Simulation summary

hexagonal Ti₂InN (space group P6₃/mmc, No. 194), Na atom occupying an In lattice site, 1 of 8 replaced; MS1 (remark: doubtful: it includes the strain energy of another functional's geometry); substitution energy 1.77 eV
BaSrGe3 (space group C2/c), Sn substituting for Ge (site 2 of 3), 1 in 18; r²SCAN; density of states within about 0.4 eV of the Fermi level 0.440 states/eV per atom
monoclinic Cs₄Fe₂O₅ (space group C2/c, No. 15), Ge atom occupying a Fe lattice site, 1 of 8 replaced; HISS (remark: not the ground state); calculated gap between filled and empty levels 2.399 eV; net spin moment of the cell 34 μB; largest spin moment on one atom 3.932 μB
IrPt, (001) film, about 8 Å thick, with Rh for the outermost Ir; HSE06; calculated band gap 0.00 eV
CsCl-type CoSi (space group Pm-3m), Li substituting for Si, 1 in 16; r²SCAN (remark: doubtful); substitution energy -1.83 eV
YSc2N3 (space group Cmcm); PBEsol; volume 14.3 Å³ per atom
monoclinic Hg₂TeO₄ (space group P2/c, No. 13); r²SCAN+D3(BJ); mean distance from Te to its 4 nearest neighbours 1.835 Å
Ti4CoZn3 (space group P4/mmm), (110) surface, 10.7 Å film; SOGGA; net magnetic moment 0.22 μB per atom
trigonal Ti₂Ru₃Ga (space group P3̄m1, No. 164), neutral Ti on the Ga site, periodic cell with 36 atoms; PBEsol; density of states within about 0.4 eV of the Fermi level 0.512 states/eV per atom
ZrPd2In (space group Fm-3m), (110) surface, 9.2 Å film; LDA (remark: doubtful: it includes the strain energy of another functional's geometry); surface energy 1.75 J/m²
(100) tetragonal BaAg₂BSe₄ surface (space group I4̄2m, No. 121), d_slab = 17.0 Å; HISS; work function 5.73 eV
trigonal Sc₂C (space group P3̄m1, No. 164), Na atom occupying a Sc lattice site, 1 of 18 replaced; PBEsol; substitution energy 2.53 eV